Crystal  Symmetry  Case  Functional  Remark  Result  lab value
InAlSbAs  P3m1, No. 156  -  GW (G0W0@r²SCAN)  -  theoretical minimum direct band gap 0.721 eV  -
(010)-oriented NaO2Br surface  P21/c, No. 14  11.3-Å-thick slab  DFT-PBEsol  -  specific surface energy 0.17 J m⁻²  -
NaCl-type MgSe  -  -  DFT-r2SCAN  -  a-axis length 5.464 Å  a = 5.46 Å (rock salt, 300 K, X-ray diffraction)
MoPt2Si3  Pmc21, No. 26  Co(Pt) (10-fold site), 1 out of 8  DFT-r2SCAN  -  a-axis length 3.470 Å; b 9.161 Å; lattice parameter c 5.464 Å; average distance from the dopant site to its 10 nearest neighbors 2.598 Å; relative change in volume per atom -1.649 %  -
CuGaCl2I2  P1, No. 1  V(I)⁰ (site 2 of 2), 36-atom host supercell, chemical potentials taken from the elemental phases  DFT-PBEsol  -  formation energy 2.29 eV  -
(100)-oriented Rb2CdF2Cl2 surface  I4/mmm, No. 139  9.1-Å-thick slab  PET-MAD-S 1.6 (machine-learned potential)  -  specific surface energy 0.33 J m⁻²  -
Co4Pd  R-3m  (11-20) surface, 7.6 Å film  DFT-PBEsol  -  net spin moment 1.45 Bohr magnetons per atom  -
InGa3PAs3  R3m, No. 160  Pb(In), 1 out of 4  DFT-r2SCAN  -  theoretical occupied-unoccupied gap 0.000 eV  -
IrRhSn  Pnma, No. 62  -  DFT-PBEsol  -  density of states within about 0.4 eV of the Fermi energy 0.650 states/eV per atom; shear modulus (VRH average) 77.22 GPa; E_Hill 208.0 GPa; mixing energy relative to Rh2Sn and Ir2Sn in the Pnma structure 4.565 meV atom⁻¹; Hill-averaged Poisson ratio 0.347; polycrystalline longitudinal sound velocity 4.746 km/s  -
Ba2GaAsP  Pmmn  (100) surface, 4.3 Å film  WC  -  work function Φ 2.43 eV  -
TlInAl2Po4  I422  -  DFT-HSE06  doubtful: the gap is so narrow that the bands may be inverted  electron effective mass m* 0.29 m_0  -
In2SiS2Se  P-1  sheet, 2 layers  SCAN  -  ionization potential (IP) 4.90 eV  -
(11-20)-oriented CoAuAgSn2 surface  P3m1, No. 156  6.5-Å-thick slab  DFT-r2SCAN  -  net spin moment 0.26 Bohr magnetons per atom  -
(100)-oriented Co2Zn2Ga surface  P4/mbm, No. 127  5.9-Å-thick slab  DFT-r2SCAN  doubtful: this method may have relaxed the cell to another structure than the given one  specific surface energy 1.52 J m⁻²  -
CuCd2GaTe4  I-42m, No. 121  -  DFT-r2SCAN  -  volume per atom 31.2 A^3/atom  -
(110)-oriented Mg2NF surface  I41/amd, No. 141  4.4-Å-thick slab  DFT-HSE06  -  electron affinity 3.73 eV  -